Task: estimate the DFT-r2SCAN result for Sc6MnAs2 (P-62m).
Answer: on-site magnetic moment m_Mn -3.28 μ_B

Q: What does DFT-r2SCAN give for RhPd3Cu2 (P4/mmm, no. 123)?
A: The on-site magnetic moment m_Rh is 1.14 μ_B.